{"compound": "decomposition of adsorbed HF to F and H adatoms over Ru/Si-terminated RuSi(110) (CsCl prototype)", "method": "RPBE//rev-vdW-DF2", "remark": "not checked against measurements", "reaction energy for separately adsorbed reactants and products [eV]": -0.67}
{"compound": "TiN(111), with a full layer of F in the places of the next N", "system": "reaction F* + HfCl4 → Cl* + HfFCl3, 0.93 nm² cell", "method": "rev-vdW-DF2//r2SCAN+rVV10", "remark": "not checked against measurements", "reaction energy before product desorption, relative to the separated reactants [eV]": -0.57, "energy of the separated products relative to the separated reactants [eV]": -0.32, "energy of desorption of the volatile product [eV]": 0.25}
{"compound": "dissociation of adsorbed CH3C(O)CHCCHC into adsorbed CH2C(O)CHCCHC and H on Ir(111)", "method": "rev-vdW-DF2", "remark": "not checked against measurements", "reaction energy for separately adsorbed reactants and products [eV]": -0.15}
{"compound": "the reaction Ru(EtCp)* → Ru(cyclo[C(CHCH3)CHCHCHCH])* + H* on Ru(0001)", "method": "r2SCAN+rVV10//rev-vdW-DF2", "remark": "this method puts whole depositions too far uphill", "reaction energy for separately adsorbed reactants and products [eV]": -0.23}
{"compound": "dissociation of adsorbed SiH2CH3 into adsorbed SiHCH3 and H on Mo(110)", "method": "rev-vdW-DF2", "remark": "not checked against measurements", "reaction energy for separately adsorbed reactants and products [eV]": -0.38}
{"compound": "AlN in the amorphous state", "system": "reaction Al-N + HBr → Al-Br + H-N of one molecule with one Al-N bond, at one 2.06 Å bond picked as typical, with the attacked Al bonded to 4 N, and the leaving N to 5 Al at angles of 90°, 96°, 110° and 154° to the bond", "method": "rev-vdW-DF2 on r2SCAN+rVV10 geometries", "remark": "the same calculation in r2SCAN+rVV10 missed its lab check on reaction energies; a learned potential made the glass; other bonds change too; the search is unsure in glasses with a metal; the molecule falls apart with no barrier; the attacked bond doesn't fully break; includes a lasting rearrangement of the glass", "reaction energy ΔE referenced to the isolated molecule and the bare glass, negative if favorable [eV]": 3.49}
{"compound": "the reaction SiBrCl3* → SiCl3* + Br* on Si-terminated C54-TiSi2(111)", "method": "rev-vdW-DF2", "remark": "not checked against measurements", "reaction energy for separately adsorbed reactants and products [eV]": -0.92}
{"compound": "the reaction cyclo[CCCHCHCCHCHCH]* → CCHCHCHCCHCHC* on Rh(111)", "method": "r2SCAN+rVV10//rev-vdW-DF2", "remark": "not checked against measurements; the slab's lower magnetic state isn't used", "reaction energy for separately adsorbed reactants and products [eV]": -0.74}
{"compound": "the reaction Al(CH3)3* + RuF5* → Al(CH3)3F* + RuF4* on Al-terminated RuAl(100)", "method": "r2SCAN+rVV10//rev-vdW-DF2", "remark": "this method puts whole depositions too far uphill", "reaction energy for separately adsorbed reactants and products [eV]": -2.14}
{"compound": "AlOF (amorphous)", "system": "ligand transfer F* + Si(CH3)4 → CH3* + SiF(CH3)3, which hands CH3 to a top Al atom (originally bonded to 4 F and 2 O), 1.39 nm² cell", "method": "HSE06-D3(BJ)//r2SCAN+rVV10", "remark": "not checked against measurements; one site of one small amorphous model; the ligand ends on another atom; the starting site has a lower form", "net reaction energy including product desorption, relative to the separated reactants [eV]": 0.58, "E_des(product) [eV]": 0.17}
{"compound": "CH3OH* → CH3O* + H* on Co/Si-terminated CoSi2(110)", "method": "r2SCAN+rVV10//rev-vdW-DF2", "remark": "not checked against measurements", "reaction energy for separately adsorbed reactants and products [eV]": -1.06}
{"compound": "the reaction SiCl3F* → SiCl2F* + Cl* on Si-terminated tetragonal WSi2(112)", "method": "r2SCAN+rVV10//rev-vdW-DF2", "remark": "not checked against measurements", "reaction energy for separately adsorbed reactants and products [eV]": -1.51}
{"compound": "CH3C(CH2)CH3_ads → CH3C(CH)CH3_ads + H_ads on silicon-terminated TaSi2(10-12)", "method": "RPBE//rev-vdW-DF2", "remark": "not checked against measurements", "reaction energy for separately adsorbed reactants and products [eV]": -0.18}
{"compound": "Al(C2H5)3Cl_ads → Al(C2H5)3_ads + Cl_ads on aluminum-terminated Al3Ta(110)", "method": "r2SCAN+rVV10//rev-vdW-DF2", "remark": "this method puts whole depositions too far uphill", "reaction energy for separately adsorbed reactants and products [eV]": -0.41}
{"compound": "clean (110) facet of W", "system": "reaction Mo(NtBu)2(NMe2)2 → Mo(NtBu)2(NMe2)* + NMe2* (Mo(NtBu)2(NMe2)2 = bis(tert-butylimido)bis(dimethylamido)molybdenum) at a full inhibitor layer of trimethoxy(propyl)silane (bound by Si(nPr)(OMe)3 → SiC5H13O2* + CH2O* + ½ H2; 2.0 per nm²), less one molecule per cell,, 1.48 nm² cell", "method": "optB88-vdW//r2SCAN+rVV10", "remark": "not checked against measurements; the reference layer relaxed to a lower form", "reaction energy before product desorption, relative to the separated reactants [eV]": -1.58}
{"compound": "reaction Ta(NH3)* → Ta* + NH3* on N-terminated ε-TaN(10-11)", "method": "RPBE//rev-vdW-DF2", "remark": "this method puts whole depositions too far uphill", "reaction energy for separately adsorbed reactants and products [eV]": 0.10}
{"compound": "amorphous SiO2 with 4.1 OH per nm²", "system": "reaction O-[C5H13O2Si]* + HfCp(NMe2)3 → O-Hf(C5H5)(NMe2)2* + [C5H13O2Si]NMe2 (HfCp(NMe2)3 = (cyclopentadienyl)tris(dimethylamido)hafnium) at a full inhibitor layer of trimethoxy(propyl)silane (bound by Si(nPr)(OMe)3 + H* → SiC5H13O2* + CH4O; 2.8 per nm²), less one molecule per cell,, 1.45 nm² cell", "method": "ωB97M-V//r2SCAN+rVV10", "remark": "not checked against measurements; one patch of a glass that a learned potential made; the slab has a lower form", "reaction energy before product desorption, relative to the separated reactants [eV]": 0.35}
{"compound": "reaction Co(iPr-dad)2* → Co(CH3CH(CH3)NCHCHNC(CH3)CH3)(iPr-dad)* + H* on Al/Co-terminated CoAl(110)", "system": "iPr-dad: 1,4-diisopropyl-1,4-diazabutadiene", "method": "optB88-vdW//rev-vdW-DF2", "remark": "this method puts whole depositions too far uphill; the program warned about an electronic state", "reaction energy for separately adsorbed reactants and products [eV]": -1.97}
{"compound": "hydrogenated amorphous silicon carbonitride (SiCN:H) with 21% H (modelled as Si46N32C26H28)", "system": "reaction Si-H + HF → Si-F + H2 of one molecule with one Si-H bond, mean over 3 typical bonds", "method": "PBE0-D3(BJ) on r2SCAN+rVV10 geometries", "remark": "the same calculation in r2SCAN+rVV10 missed its lab check on reaction energies; the glass is a bond-switching model; this glass's gap and easiest reactions may be those of defects", "reaction energy E_rxn (w.r.t. the isolated molecule and bare glass, by-product outgassed, negative if downhill) [eV]": -1.31}
{"compound": "clean ZrN(100)", "system": "etch step NF3(g) → 3 F (each on 1 Zr) + N (on 1 N and 2 Zr) (NF3 breaking its N-F bond), 1.36 nm² cell", "method": "r2SCAN+rVV10", "remark": "not checked against measurements", "reaction energy with the separated reactants as the zero of energy [eV]": -13.01}
{"compound": "amorphous MoO3 with 4.1 OH/nm² (model of the native oxide on Mo)", "system": "reaction O-H* + Hf(NEtMe)4 → O-Hf(NEtMe)3* + HNEtMe (Hf(NEtMe)4 = tetrakis(ethylmethylamido)hafnium), 1.46 nm² cell", "method": "rev-vdW-DF2//r2SCAN+rVV10", "remark": "not checked against measurements; one patch of a glass that a learned potential made", "reaction energy before product desorption, relative to the separated reactants [eV]": -2.51, "energy of the separated products relative to the separated reactants [eV]": -1.83, "energy of desorption of the volatile product [eV]": 0.68}
{"compound": "H-covered Si(001)-2×1, with its top layer of Ge", "system": "reaction H* + H* → H2(g) (recombinative desorption) with one atom from each of two neighbouring top atoms that aren't dimerised (GeH-H and GeH-H), 2.36 nm² cell", "method": "HSE06-D3(BJ)//r2SCAN+rVV10 with a CCSD(T) cluster correction", "remark": "not checked against measurements", "reaction energy ΔEr to the isolated products [eV]": -0.04, "energy change of reaction up to the adsorbed products [eV]": -0.09, "energy required to desorb the gaseous product [eV]": 0.05}
{"compound": "rearrangement of Hf(NH)I2* into Hf(HI)NI* on the Hf/N termination of HfN(100)", "method": "RPBE//rev-vdW-DF2", "remark": "this method puts whole depositions too far uphill; the program warned about an electronic state", "reaction energy for separately adsorbed reactants and products [eV]": 2.45}
{"compound": "Al(CH3CH(CH2)CH3)2Cl* → Al(CH3CH(CH2)CH3)2* + Cl* on the Al/Ir-terminated IrAl(110) surface", "method": "r2SCAN+rVV10//rev-vdW-DF2", "remark": "this method puts whole depositions too far uphill; an adsorbate has partly split", "reaction energy for separately adsorbed reactants and products [eV]": 0.14}